{"compound": "Th2CN", "space_group": "R-3m, #166", "method": "r2SCAN meta-GGA", "density [g/cc]": 11.05, "energy relative to the most stable decomposition products [meV/atom]": -3, "atomisation energy per atom [eV atom⁻¹]": 7.17, "total density of states (TDOS) at EF [per eV per atom]": 0.31}
{"compound": "Ta8WRe3Au12", "space_group": "P4/mmm, #123", "method": "r2SCAN meta-GGA", "density [g/cc]": 18.47, "energy relative to the most stable decomposition products [meV/atom]": 93, "atomisation energy per atom [eV atom⁻¹]": 5.74, "total density of states (TDOS) at EF [per eV per atom]": 0.66}
{"compound": "β-ZrI2", "system": "temperature: 900, bands: hse06, carriers: holes, doping: 19", "method": "AMSET without the carriers' screening of phonons (r2SCAN's bands fitted to HSE06's, with spin-orbit coupling)", "p-type Seebeck coefficient S (10¹⁹ cm⁻³, 900 K, AMSET) [μV K⁻¹]": 210, "AMSET-calculated p-type power factor maximized over carrier concentration at 900 K [μW/(cm K²)]": 13.4, "AMSET best-axis power factor S²σ at optimal hole doping at 900 K [μW/(cm K²)]": 33.8, "ratio of the maximum p-type power factor along the best axis to the worst-axis power factor at the same carrier concentration (AMSET, 900 K)": 14.7, "peak p-type ZT at 900 K with an assumed lattice thermal conductivity": 0.93}
{"compound": "In3SnO6", "space_group": "R3", "method": "r2SCAN meta-GGA", "shear modulus [GPa]": 57, "Young's modulus [GPa]": 154}
{"compound": "Zn10Ni3O16", "space_group": "C2/m, #12", "system": "temperature: 300", "method": "r2SCAN meta-GGA", "lattice thermal conductivity along [001] at room temperature obtained by solving the BTE with r2SCAN force constants [W/m·K]": 1.77}
{"compound": "ReIrGeSi2", "space_group": "Pbcn, #60", "method": "r2SCAN meta-GGA", "density [g/cc]": 11.48, "energy relative to the most stable decomposition products [meV/atom]": 23, "atomisation energy per atom [eV atom⁻¹]": 5.98}
{"compound": "Ti4SiN2", "space_group": "Cmcm, #63", "method": "r2SCAN meta-GGA", "density [g/cc]": 4.86, "energy relative to the most stable decomposition products [meV/atom]": 49, "atomisation energy per atom [eV atom⁻¹]": 6.14, "total density of states (TDOS) at EF [per eV per atom]": 0.51}
{"compound": "BaIn4Se7", "space_group": "Pc, #7", "method": "r2SCAN meta-GGA", "compression modulus [GPa]": 23}
{"compound": "B2 AgCd", "method": "r2SCAN+rVV10", "net spin moment [Bohr magnetons per atom]": 0.00}
{"compound": "Ge(TeO3)2", "space_group": "P-3, #147", "method": "HSE06+D3", "net spin moment [Bohr magnetons per atom]": 0.00}
{"compound": "Sc3MgRu4", "space_group": "Im-3m, #229", "method": "r2SCAN, with independent particles", "k_film(365 nm)": 2.37, "optical constant n of the film at a wavelength of 365 nm": 3.35}
{"compound": "LiMgCoNiGe2", "space_group": "Pmm2, #25", "method": "r2SCAN meta-GGA", "compression modulus [GPa]": 72}
{"compound": "Sr2YSb3Te8", "space_group": "C2/m, #12", "method": "r2SCAN+rVV10", "remark": "without LO-TO splitting", "highest phonon wavenumber at q = 0 (without LO–TO splitting) [cm-1]": 175}
{"compound": "InPS4", "space_group": "I-4, #82", "method": "r2SCAN meta-GGA", "E_f [eV atom⁻¹]": -0.49}
{"compound": "ZrSnN2", "space_group": "R3m, #160", "method": "r2SCANh", "E_f [eV atom⁻¹]": -0.75}
{"compound": "CdCr2Te4(111)", "space_group": "Fd-3m, #227", "method": "r2SCAN meta-GGA", "γ_surf [J m-2]": 0.56}
{"compound": "PbSnS2", "space_group": "R-3m", "method": "HSE06 with spin-orbit coupling", "HSE06+SOC band gap [eV]": 0.00, "E_inv (HSE06, negative for inverted bands) [eV]": -0.01}
{"compound": "hR24-WB3", "space_group": "R-3m", "system": "temperature: 600, bands: hse06, doping: 20", "method": "r2SCAN's bands fitted to HSE06's (with spin-orbit coupling)", "Eg used (HSE06+SOC, < 0 for band overlap) [eV]": -1.16}
{"compound": "half-Heusler TaCoSb", "method": "r2SCAN meta-GGA", "volume per atom [Å3/atom]": 17.4}
{"compound": "InSe2", "space_group": "C2/m", "method": "G₀W₀@r2SCAN", "onset energy of fast electron-initiated impact ionization (G0W0) [eV]": 4.6, "calculated G₀W₀ QP energy gap taken as input to the ionization rates [eV]": 1.02, "onset energy of fast impact ionization for holes (G0W0) [eV]": 3.1, "electron lifetime τ(Ec + 15 eV) from G_0W_0 [fs]": 0.58}
{"compound": "TiBe2C2", "space_group": "P-3m1, #164", "method": "optB86b-vdW", "volume per atom [Å3/atom]": 8.1}
{"compound": "CdAu2SnS4", "space_group": "C2/c, #15", "system": "temperature: 300", "method": "HSE06 hybrid DFT", "BTE-calculated κ_latt in the direction of easiest heat flow at room temperature (DFT-HSE06) [W/m·K]": 6.57, "isotropic average of κl at room temperature in the absence of isotopic disorder (HSE06 Boltzmann transport calculation) [W/m·K]": 3.87, "4-phonon scattering normalised by total scattering for heat-transporting modes at room temperature (phonon Boltzmann equation, HSE06 hybrid DFT) [%]": 13.7, "phonon mean-free-path at a normalised accumulated thermal conductivity of 0.5 at room temperature (Peierls–Boltzmann equation, HSE06) [nm]": 104.3, "a-axis lattice thermal conductivity at room temperature (BTE, HSE06) [W/m·K]": 5.89, "κph,b (300 K, HSE06 BTE) [W/m·K]": 2.55}
{"compound": "CuSbTe2", "space_group": "Pnma, #62", "system": "temperature: 600, bands: hse06, carriers: electrons, doping: 19", "method": "AMSET without the carriers' screening of phonons (r2SCAN's bands fitted to HSE06's, with spin-orbit coupling)", "Fröhlich scattering rate for electrons in the pristine material at 600 K [per ps]": 76.9, "Seebeck coefficient calculated with AMSET at 600 K and an electron concentration of 10¹⁹ cm⁻³ [μV K⁻¹]": -420}
{"compound": "Mg2TiS4", "space_group": "Imma, #74", "method": "HSE06 hybrid DFT", "HSE06 minimum same-k energy spacing from the lowest conduction band to the next near the conduction band minimum (up to 5 eV) [eV]": 0.47, "limited density-of-states mass md for electrons with the HSE06 hybrid functional [mₑ]": 0.74}
{"compound": "InSi2P", "space_group": "Pmn21, #31", "method": "r2SCAN+rVV10", "compression modulus [GPa]": 82}
{"compound": "DyYNi3P3O", "space_group": "P4/nmm, #129", "method": "r2SCAN, with independent particles", "k_film(193 nm)": 1.36, "optical constant n of the film at a wavelength of 193 nm": 2.27}
{"compound": "Ca2Bi2Te2S3", "space_group": "P-3m1, #164", "method": "r2SCAN+rVV10", "volume per atom [Å3/atom]": 28.0}
{"compound": "ScHfIrPtSb2", "space_group": "P3m1, #156", "system": "gap: G0W0, wavelength: 248, period: 100, width: 30, height: 150", "method": "Meep, on r2SCAN+rVV10 with the gap of G₀W₀@r2SCAN", "wire grid polarizer contrast ratio at 248 nm [dB]": 41.5, "248 nm transmittance as a wire-grid polarizer [%]": 40}
{"compound": "ScPt3B", "space_group": "Cmm2, #35", "method": "DFT (PBEsol)", "net spin moment [Bohr magnetons per atom]": 0.00}
{"compound": "Mg3Ti5N8", "space_group": "R-3m, #166", "method": "r2SCAN meta-GGA", "net spin moment [Bohr magnetons per atom]": 0.00}
{"compound": "WRu3", "space_group": "P63/mmc", "method": "r2SCAN, at 300 K with vibrations", "V(300 K) from r2SCAN with phonon contributions [Å3/atom]": 14.14}
{"compound": "L12 Ni3Cu(100)", "method": "r2SCAN meta-GGA", "γ_surf [J m-2]": 2.32}